{"compound": "EtCOOH adsorbed on dried amorphous SiO2, with strained, exposed Si and 1.4 free OH per nm²", "system": "molecular adsorbate, areal density 0.69 nm⁻²", "method": "r2SCAN+rVV10", "remark": "one small patch, and a learned potential made the glass; the surface is metastable, as it has a lower form; at best metastable, as a reacted form is lower in r2SCAN+rVV10", "E_def(surface) [eV]": 1.38, "energy cost of distorting the adsorbate from its free geometry to its adsorbed geometry [eV]": 0.67, "E_int between the deformed adsorbate and surface [eV]": -3.71, "non-local dispersion part of the adsorption energy [eV]": -0.29}